Calculated properties

We ran r2SCAN meta-GGA on trigonal VWCN (space group P3m1) (using the NbWCN cell parameters) and found that its mean distance to the nearest neighbour is 2.152 Å and its mean distance from the V site to its 6 nearest neighbours is 2.187 Å.
We ran PET-OMat-S (machine-learned potential) on trigonal MoIr3Si5 (space group P3m1) and found that its bulk modulus is 193 GPa.
When monoclinic Ir2I5Br (space group Cm) is calculated with r²SCAN+rVV10, the formation energy is -0.52 eV/atom.
When triclinic MnPd4 (space group P-1) (uniaxial strain ∥ [010]: +1%, transverse dimensions constant) is calculated with PBEsol+DMFT, the largest lasting moment of a d shell in the paramagnet is 4.155 μB and the largest instantaneous moment of a d shell is 4.226 μB.
When cubic C4H12Br4FeP (space group F-43m) (P = 1.5 GPa) is calculated with r2SCAN meta-GGA, the magnetic moment is 0.23 μB/atom.
We ran r2SCAN meta-GGA on trigonal RaAs2O6 (space group P-31m) and found that its formation energy is -1.92 eV/atom.
We ran v2-sregTM on TaMoPt4 (space group Pmmm) and found that its density of states within about 0.2 eV of the Fermi level is 0.579 states/eV per atom.
When Mg3NiAu2 (space group P4/mmm) is calculated with GGA-PBEsol, the bulk modulus is 95 GPa.
When cubic LiTiIrSn (space group F-43m) is calculated with optPBE-vdW, the formation energy is -0.67 eV/atom.
We ran r²SCAN-L on Gd2MoO2 (space group I4/mmm) (+1% uniaxial strain along [001]) and found that its magnetic moment is 3.58 μB/atom.
When tetragonal CuNi5Al2 (space group I4/mmm) is calculated with PBEsol+DMFT, the largest lasting moment of a d shell in the paramagnet is 0.134 μB, the largest instantaneous moment of a d shell is 1.003 μB and the mass enhancement of the quasiparticles is 1.509.
We ran mBEEF on LaCuZn2Si (space group Imm2) (on the lattice of LaAuZn2Si) and found that its density of states within about 0.2 eV of the Fermi level is 0.375 states/eV per atom.
When monoclinic TaSi2 (space group C2/m) ([001] axis strained uniaxially by -3%) is calculated with PET-OMAD-S (machine-learned potential), the energy relative to the unstrained cell is 9.904 meV/atom and the uniaxial stress, positive in tension is -6.270 GPa.
When Ni2Cu3 (space group Immm) (+2% biaxial strain in the (100) plane, other dimensions held) is calculated with r2SCAN meta-GGA (remark: doubtful), the spin polarisation near the Fermi level is -60.14 %, the energy relative to the unstrained cell is 10.53 meV/atom and the mean in-plane stress, positive in tension is 7.533 GPa.
We ran r2SCAN meta-GGA on trigonal Mn3NbAg8 (space group P3m1) (P = 10 GPa) and found that its magnetic moment is 0.91 μB/atom.
When rhombohedral BaCu4P2 (space group R-3m) is calculated with PET-OMat-S (machine-learned potential), the elastic constant C44 is 30.75 GPa, the Poisson's ratio (Hill average) is 0.360, the longitudinal speed of sound in a polycrystal is 4.370 km/s, the transverse speed of sound in a polycrystal is 2.046 km/s and the elastic Debye temperature is 267.7 K.
We ran HSE06+D3(BJ) on triclinic C32H26P2O4 (space group P-1) and found that its theoretical band gap is 1.81 eV.
We ran GGA-PBEsol on hexagonal TaHg3 (space group P-6m2) (remark: without LO-TO splitting) and found that its highest zone-center phonon is 156 cm-1.
When tetragonal ZrTiPd2Cu2Al2 (space group P-4m2) is calculated with DFT-LDA (remark: doubtful: it includes the strain energy of another functional's geometry), the formation energy is -0.58 eV/atom.
We ran r2SCAN meta-GGA on monoclinic In3Al2Sb3As2 (space group Cm) (P = 1.5 GPa) and found that its volume is 29.1 Å³/atom.
We ran r2SCAN meta-GGA on rhombohedral Cd7SSe5Te (space group R3m) and found that its volume is 23.3 Å³/atom.
When Mg3HgZn3S7 (space group R3m) is calculated with OFR2 (remark: doubtful: it includes the strain energy of another functional's geometry), the formation energy is -1.04 eV/atom.
When orthorhombic BaCd2 (space group Cmmm) (using the BaAg2 cell parameters) is calculated with GGA-PBEsol, the bulk modulus is 41 GPa.
When hexagonal Ba3As2Sb (space group P-62m) is calculated with r2SCAN meta-GGA, the bulk modulus is 34 GPa.